Calculated properties

We ran HSE06 on a vacancy of B in h-BN (P63/mmc) (at the measured lattice, charge -1, spin 1, about D3h symmetry, nucleus: B with 3 N at 1.40 to 1.47 Å, 1.4 Å from the atom with the most spin, mean of 6 alike) and found that its boron-11 quadrupole coupling constant (QCC) is 3.52 MHz, its η_EFG is 0.28, its Voronoi atomic spin population ρ is 0.005 electrons and its site-projected net spin of p character (PAW sphere) is -0.002 electrons.

When interstitial B in 4H-SiC (P63mc) (4H polytype, charge +2, spin 1/2, about C3v symmetry, nucleus: B with 3 C at 1.66 to 1.67 Å and 3 Si at 2.15 Å, part of the defect and with the most spin) is calculated with HSE06, the boron-11 quadrupole coupling constant (QCC) is -0.43 MHz, the η_EFG is 0.00, the Voronoi atomic spin population ρ is 0.431 electrons, the net s-electron spin within the atom's projector augmented-wave sphere is 0.055 electrons and the site-projected net spin of p character (PAW sphere) is 0.218 electrons.